* SnSi₅Ge₆ (space group P4̄m2), [110]–[001] shear strain: +1.12%: PET-OMAD-S (machine-learned potential) total energy per atom referenced to zero strain 0.374 meV per atom, τ 0.499 GPa
* GeCuPF (space group P4/mmm), lattice parameters set to SnCuPF values: PBE elastic stiffness c13 28.14 GPa, elastic stiffness c33 209.0 GPa, elastic stiffness c44 26.38 GPa, νH 0.211, longitudinal wave speed cL in a polycrystal 3.821 km/s, isotropic aggregate VS 2.312 km/s
* TaWC (space group P3m1): SevenNet-l3i5 (machine-learned potential) G_VRH 77.76 GPa, isotropic Young's modulus in the Voigt–Reuss–Hill (VRH) scheme 208.7 GPa, elastic stiffness c11 303.6 GPa, elastic stiffness c12 153.4 GPa, elastic stiffness c13 184.7 GPa, elastic stiffness c33 341.7 GPa
* ordered PbHf₀.₅Ti₀.₅O₃ (space group P4mm): PBE (remark: doubtful: it includes the strain energy of another functional's geometry) structural energy difference relative to the P4/mmm form -21.88 meV per atom
* MoPN₃ (space group Amm2): LDA average volume per atom 13 Å³/atom
* Sn₃PtSe₈ (space group P3̄m1), -2% equibiaxial strain in (0001): rev-vdW-DF2 ε⊥ (normal to the (0001) plane) 2.679 %
* L12 ScIn₃: r²SCAN+SOC compression modulus 64 GPa
* NiSnBr₆ (space group R3): rev-vdW-DF2 largest single-site spin moment (m_max) 1.333 μ_B